Simulation summary

- Ga3InPSb2As (space group Pmm2), -1% uniaxial strain along [001]: LDA ΔE vs. the undeformed cell 0.517 meV per atom, uniaxial stress σ (positive in tension) -0.646 GPa
- wurtzite CdS (space group P63mc), +4.5% biaxial strain in the (0001) plane: LDA ΔE vs. the undeformed cell 28.43 meV per atom, mean in-plane stress (negative in compression) 4.171 GPa
- Rb3TeF (space group Pm-3m), +3% biaxial strain in the (001) plane, other dimensions held: PBEsol ΔE vs. the undeformed cell 7.699 meV per atom, mean in-plane stress (negative in compression) 1.273 GPa
- Hg5Se4Te (space group R3m), +2.4% uniaxial strain along [0001]: SevenNet-0 (machine-learned potential) ΔE vs. the undeformed cell 2.029 meV per atom, uniaxial stress σ (positive in tension) 0.864 GPa